Calculated properties

* loss of one H atom from adsorbed CH2NH2 to the Ru(0001) surface, leaving CHNH2* and H*: rev-vdW-DF2 (remark: this method missed its lab check) reaction barrier measured from the adsorbed reactant 0.31 eV